First-principles data

r2SCAN+rVV10 gives aniline adsorbed on Ge(111), with one H on each top Ge atom (coverage 0.80 per nm², intact) a shortest nonbonded distance from adsorbate C to surface H of 2.65 Å.